Simulation summary

* GeSi5N8 (Pm), neutral Si vacancy (site 5 of 5), 28-atom cell, from the pure elements: SevenNet-0 (machine-learned potential) formation energy 10.9 eV
* tin lead germanide (SnPb$_{2}$Ge$_{3}$) (I$\bar{4}$m2), neutral missing Pb atom (v$_{\mathrm{Pb}}$), 30-atom cell, from the pure elements: DFT-PBEsol formation energy 1.4 eV
* MgZnO2 (P-4m2), neutral Mg-on-Zn antisite, 64-atom cell, from the pure elements: DFT (r2SCAN) formation energy -2.4 eV
* C54 RuAl$_{2}$, neutral interstitial O atom (O$_{\mathrm{i}}$), 24-atom cell, Ru-rich: SevenNet-0 (machine-learned potential) (remark: doubtful) formation energy -1.6 eV
* barium telluride (BaTe$_{2}$) (I4/mcm), neutral missing Ba atom (v$_{\mathrm{Ba}}$), 24-atom cell, Ba-rich: DFT-PBEsol formation energy 4.7 eV
* mullite-type Bi$_{2}$Al$_{4}$O$_{9}$, neutral missing O atom (v$_{\mathrm{O}}$) (site 3 of 4), 30-atom cell, from the pure elements: MACE-MPA-0 (machine-learned potential) formation energy 5.3 eV
* hafnium zirconium carbide (Hf$_{4}$ZrC$_{5}$) (C2/m), neutral interstitial Hf (Hf$_{\mathrm{i}}$), 30-atom cell, from the pure elements: r2SCAN+rVV10 (remark: doubtful: it includes the strain energy of another functional's geometry) formation energy 10.3 eV
* InBP$_{2}$ (R3m), neutral missing P atom (v$_{\mathrm{P}}$) (4-fold site), 28-atom cell, from the pure elements: DFT-PBEsol formation energy -0.5 eV
* hafnium titanium nitride (HfTi$_{4}$N$_{5}$) (C2/m), neutral missing N atom (v$_{\mathrm{N}}$) (next to 6 Ti), 30-atom cell, from the pure elements: rev-vdW-DF2 (remark: doubtful: it includes the strain energy of another functional's geometry) formation energy 3.4 eV
* GeBiSbSe4 (R3m), neutral Se vacancy (next to 3 Bi and 3 Ge), 28-atom cell, from the pure elements: DFT (LDA) (remark: doubtful: it includes the strain energy of another functional's geometry) formation energy 1.9 eV
* tungsten molybdenum telluride (W$_{3}$MoTe$_{8}$) (Pmm2), neutral missing W atom (v$_{\mathrm{W}}$) (site 1 of 3), 24-atom cell, from the pure elements: DFT (r2SCAN) (remark: doubtful: it includes the strain energy of another functional's geometry) formation energy 2.8 eV
* Ga$_{4}$Se$_{3}$S (Imm2), neutral missing Se atom (v$_{\mathrm{Se}}$) (site 1 of 3), 32-atom cell, from the pure elements: PBE+D3(BJ) formation energy 2.9 eV
* gallium scandium nitride (GaSc$_{5}$N$_{6}$) (Pm), neutral missing N atom (v$_{\mathrm{N}}$) (site 5 of 6), 24-atom cell, from the pure elements: DFT (r2SCAN) formation energy 3.1 eV
* rock-salt YSe (Fm-3m), neutral Y vacancy, 32-atom cell, Y-rich: DFT (r2SCAN) (remark: doubtful) formation energy 0.5 eV
* Ta4ZnSiC2 (P-6m2), neutral N interstitial, 32-atom cell, from the pure elements: vdW-DF2 (remark: doubtful: it includes the strain energy of another functional's geometry) formation energy -0.4 eV
* tungsten molybdenum telluride (WMoTe$_{4}$) (P$\bar{6}$m2), neutral W-on-Te antisite defect (W$_{\mathrm{Te}}$) (next to 3 W), 24-atom cell, from the pure elements: DFT-PBE (remark: doubtful: it includes the strain energy of another functional's geometry) formation energy 4.4 eV